Within ωB97X-D3(BJ), the product complex of the gas-phase ligand exchange RhF6 + SiH3N(CH3)2 → Rh(N(CH3)2)F5 + SiH3F (quartet) is found to have a separation of the silicon and fluorine atoms between which the reaction forms a bond of 1.62 Å and a Mayer bond order of the new Si–F bond made by the reaction of 0.98.

Within ωB97X-D3(BJ), the pre-reactive complex for gas-phase ligand exchange between InF3 and SiCl(CH3)3 to form InClF2 and SiF(CH3)3 (singlet) is found to have a separation of the silicon and fluorine atoms between which the reaction forms a bond of 3.47 Å and a Mayer bond order of the new Si–F bond made by the reaction of 0.00.

the first-order saddle point on the gas-phase ligand-exchange pathway from SiH2F2 + BH3 to SiH3F + BH2F (singlet path) was studied in ωB97X-D3(BJ), where its Si-F distance (breaking bond) equals 1.79 Å, its Si-F Mayer bond order (breaking bond) equals 0.63, its B-H distance (breaking bond) equals 1.27 Å, its B-H Mayer bond order (breaking bond) equals 0.61, its Si···H separation in the nascent bond equals 1.76 Å and its Mayer bond order of the forming Si-H bond equals 0.37.